DFT results

rev-vdW-DF2 run on AlCaCu2 (space group R3m, rhombohedral), (11-20) slab, d_slab = 10.4 Å finished: E_vac − EF = 3.97 eV
mBEEF run on AuCa4Pt (space group P4/mmm, tetragonal), (101) slab, d_slab = 16.2 Å finished: E_vac − EF = 2.76 eV
GGA-PBEsol run on Se6TiZr2, neutral selenium vacancy in a sheet, 36-atom host supercell finished: E_vac − EF = 5.12 eV
HSE run on Mn2RuSn (space group F-43m, cubic), (110) slab, d_slab = 6.4 Å finished: E_vac − EF = 4.42 eV
r²SCAN run on Al2Fe5 (space group R-3m, rhombohedral), (0001) slab, d_slab = 11.6 Å finished: E_vac − EF = 4.05 eV
GGA-PBEsol run on CoH6K2Mg (space group P-3m1, trigonal), (11-20) slab, d_slab = 11.5 Å finished: E_vac − EF = 2.54 eV
HSE run on Ag6Ba2In (space group P-3m1, trigonal), (10-11) slab, d_slab = 8.2 Å finished: E_vac − EF = 3.19 eV
BLYP run on Hf4PSi (space group P4/mcc, tetragonal), (101) slab, d_slab = 6.0 Å finished: E_vac − EF = 2.72 eV
r²SCAN run on NbSiY (space group I4/mmm, tetragonal), (100) slab, d_slab = 3.9 Å finished: E_vac − EF = 3.30 eV
optB88-vdW run on SnZr2 (space group I4/mcm, tetragonal), (101) slab, d_slab = 6.6 Å finished: E_vac − EF = 3.37 eV
GGA-PBEsol run on Y2NBi (space group P4/nmm), (100) surface, 11.3 Å film finished: E_vac − EF = 3.31 eV
r²SCAN run on AgCu2GaSc4 (space group R-3m, rhombohedral), (10-10) slab, d_slab = 5.4 Å finished: E_vac − EF = 3.53 eV
GGA-PBEsol run on PbS2, (010) surface slab, approx. thickness 10 Å, Mn instead of the outermost Pb finished: E_vac − EF = 4.95 eV
GGA-PBEsol run on Ca2MgPd2 (space group Immm, orthorhombic), (100) slab, d_slab = 10.8 Å finished: E_vac − EF = 3.25 eV
HSE run on AuPt2Sr6 (space group P-31m, trigonal), (11-20) slab, d_slab = 11.1 Å finished: E_vac − EF = 2.61 eV
mBEEF run on Ga2LaPd2Sc (space group P-3m1, trigonal), (10-10) slab, d_slab = 7.7 Å finished: E_vac − EF = 3.76 eV
HISS run on Ge6NbTi2, (001) surface slab, approximately 14 Å in thickness, {0001}-oriented in the parent hexagonal frame, molybdenum in place of the outermost titanium finished: E_vac − EF = 4.62 eV
HSE run on Al3IrTa2 (space group P63/mmc, hexagonal), (10-10) slab, d_slab = 4.4 Å finished: E_vac − EF = 3.91 eV
r²SCAN run on Ba4LaO5 (space group I4), (100) surface, 4.3 Å film finished: E_vac − EF = 1.95 eV
HSE run on AgRhTi4 (space group P4/mmm, tetragonal), (110) slab, d_slab = 6.4 Å finished: E_vac − EF = 4.02 eV
BEEF-vdW run on Hf3ZrRh2 (space group P4/mmm), (110) surface, 4.6 Å film finished: E_vac − EF = 4.03 eV
HSE run on CuPtTaZn (space group F-43m, cubic), (110) slab, d_slab = 13.0 Å finished: E_vac − EF = 4.51 eV
r²SCAN run on B2Nb3 (space group P4/mbm, tetragonal), (101) slab, d_slab = 4.3 Å finished: E_vac − EF = 3.70 eV [expt.: B2Nb3 (P4/mbm): work function 3.3 eV (thermionic emission)]
GGA-PBEsol run on hcp Ba (space group P63/mmc, hexagonal), (0001) slab, d_slab = 7.1 Å finished: E_vac − EF = 2.42 eV [expt.: Ba (Im-3m): work function 2.55 eV (photoelectric effect)]
r²SCAN run on CuGaY2, (110) surface slab, approx. thickness 7 Å, In instead of the outermost Ga finished: E_vac − EF = 3.91 eV
HSE run on Fe2Pt, (001) surface slab, approx. thickness 11 Å, Cu instead of the outermost Fe (remark: doubtful) finished: E_vac − EF = 4.56 eV
r²SCAN run on CuPd2Zr (space group Pmmn, orthorhombic), (100) slab, d_slab = 9.1 Å finished: E_vac − EF = 4.35 eV
LDA run on Nb2Ru (space group I4/mmm, tetragonal), (001) slab, d_slab = 19.1 Å finished: E_vac − EF = 4.32 eV
r²SCAN run on AuInPd4 (space group C2/m, monoclinic), (100) slab, d_slab = 4.2 Å finished: E_vac − EF = 4.40 eV
r2SCAN+SOC run on Mg2RhSi (space group P63/mmc, hexagonal), (10-10) slab, d_slab = 10.8 Å finished: E_vac − EF = 3.66 eV
HSE run on As3Ba (space group P21/c, monoclinic), (010) slab, d_slab = 11.7 Å finished: E_vac − EF = 4.02 eV
mBEEF run on GeInS3, neutral indium vacancy in a sheet, 30-atom host supercell (remark: doubtful) finished: E_vac − EF = 5.78 eV